rev-vdW-DF2 run on α-cristobalite SiO2(101) with 4.9 single silanols per nm², band of the rock of CH2 bonded to C and Si (mixed with the antisymmetric Si-O stretch of O bonded to C and Si; the higher in wavenumber of 2 such; one mode per cell) at the reacting site after the step O-H* + Si(nPr)(OMe)3 → O-Si(nPr)(OMe)2* + MeOH, 1.6 nm² cell (remark: such values missed their lab check in r2SCAN+rVV10; the product may have lower forms) finished: ν̃_harm = 799 1/cm
rev-vdW-DF2 run on clean Si0.75Ge0.25(001)-2×1, band of the Si-H stretch of SiH bonded to Ge and two Si (one mode per cell) at the reacting site after the step GeH4(g) → GeH3* + H* (at the two atoms of one dimer (bare Si and bare Si)), 2.4 nm² surface cell (remark: the product may have lower forms) finished: ν̃_harm = 2075 1/cm
ωB97X-D3(BJ) run on gaseous BClI2, name: chlorodiiodoborane finished: harmonic vibrational frequency of mode 1 of 6 (ascending order) = 117 1/cm, harmonic vibrational frequency of mode 2 of 6 (ascending order) = 172 1/cm, harmonic vibrational frequency of mode 3 of 6 (ascending order) = 294 1/cm, harmonic vibrational frequency of mode 4 of 6 (ascending order) = 363 1/cm, harmonic vibrational frequency of mode 5 of 6 (ascending order) = 771 1/cm, harmonic vibrational frequency of mode 6 of 6 (ascending order) = 927 1/cm
HSE06 at r2SCAN's lattice run on cassiterite (SnO2), substitutional In on the Sn site adjacent to interstitial H, charge 0, C1 symmetry, local vibrational mode: the 2nd highest of 3, a bend or wag of H across its bond to O finished: ν_harm = 1183 1/cm
HSE06 at r2SCAN's lattice run on InGaZnO4 (P2/m, #10), substitutional Mg on the Zn site adjacent to interstitial H, Ga and Zn ordered in rows, charge +1, C1 symmetry, local vibrational mode: the 2nd highest of 3, a bend or wag of H across its bond to O finished: ν_harm = 877 1/cm
r2SCAN+rVV10 run on H-terminated Si(110) (apart from the reaction site), band of the Si-H stretch of SiH bonded to three Si (3 modes per cell) at the reacting site before the step SiHCl3(g) → SiCl3* + H* (at two bonded surface atoms (bare Si and bare Si)), 1.3 nm² surface cell finished: harmonic band position averaged over modes with intensities as weights = 2137 1/cm, anharmonic wavenumber ν̃_anh (Morse approximation) = 2057 1/cm, harmonic vibrational frequency upon H-to-D isotopic substitution = 1537 1/cm
PBEsol run on hydroxylated α-Al2O3(0001) slab bearing 15.3 bridging OH per square nanometer of surface, band of the O-H stretch of hydrogen-bonded OH bonded to two Al and Hf (2 modes per cell) at the reacting site after the step O-H* + HfCl4 → O-HfCl3* + HCl, 1.4 nm² surface cell (remark: such values missed their lab check in r2SCAN+rVV10; the product may have lower forms) finished: harmonic band position averaged over modes with intensities as weights = 3170 1/cm
rev-vdW-DF2 run on β-Si3N4(0001) with 6.0 NH2 and 6.0 NH per nm², band of the rock of CH3 bonded to N (the 2nd highest in wavenumber of 3 such; 2 modes per cell) at the reacting site after the step N-H* + SiMe2(NMe2)2 → N-SiMe(NMe2)2* + CH4, 1.5 nm² cell (remark: such values missed their lab check in r2SCAN+rVV10; the product may have lower forms) finished: harmonic band position averaged over modes with intensities as weights = 1130 1/cm